DFT results

| compound | system | theory | remark | result |
|---|---|---|---|---|
| low quartz (silicon dioxide) | defect pair of a C dopant on a Si site and a Sn dopant on a Si site, charge 0 | DFT-r2SCAN | - | Bader atomic charge at a single O site (distance to defect centre: 0.8 Å) -1.19 e; Bader atomic charge at a single O site (distance to defect centre: 1.9 Å) -1.39 e; mean Bader charge on 2 O atoms at 2.5 Å from the defect centre -1.41 e; Bader atomic charge at a single O site (distance to defect centre: 2.6 Å) -1.38 e; Bader atomic charge at a single O site (distance to defect centre: 2.9 Å) -1.43 e; Bader atomic charge at a single O site (distance to defect centre: 3.0 Å) -1.44 e |
| hydroxylated α-Al2O3(0001), with 15.3 bridging OH per nm² | O atom (in C2H6AlO; bonded to H and Al; accepting an H bond from O) of the adsorbed product of the step O-AlEt2* + H2O → O-AlEt(OH)* + C2H6 (earlier: AlEt3 monomer binds at O-H and loses Et as C2H6), coverage 0.73 per nm² | r²SCAN on r²SCAN+rVV10 geometries | the product may have lower forms | atoms-in-molecules (AIM) charge on O in the ground state -1.45 e; q$_{Bader}$(O) with the core hole (hole charge included) -0.83 e; adsorbate Bader electron gain in the core-hole state (overstates charge transfer) 0.12 |
| amorphous InGaZnO$_{4}$ with 6.9 OH groups/nm² | surface O atom (bonded to 2 Zn, and to Al of the adsorbate; 0.2 Å below the adsorbate-free surface's top heavy atom) beside the adsorbed product of the step O-AlCl2* + H2O → O-AlCl(OH)* + HCl (earlier: AlCl3 monomer binds at O-H and loses Cl as HCl), coverage 0.86 per nm² | r²SCAN on r²SCAN+rVV10 geometries | one small patch, and a learned potential made the glass; the surface is metastable, as it has a lower form; the product may have lower forms | atoms-in-molecules (AIM) charge on O in the ground state -1.43 e; q$_{Bader}$(O) with the core hole (hole charge included) -0.84 e |
| hydroxylated monoclinic HfO2(-111), with 2.3 terminal OH and 2.3 bridging OH per nm² | O atom (in CH3O3S; bonded to S) of reacted MeSO3H (split into CH3O3S (on Hf) and H (on O)), coverage 0.76 per nm² | r²SCAN on r²SCAN+rVV10 geometries | other products may be lower | atoms-in-molecules (AIM) charge on O in the ground state -1.35 e; q$_{Bader}$(O) with the core hole (hole charge included) -0.74 e; adsorbate Bader electron gain in the core-hole state (overstates charge transfer) 0.14 |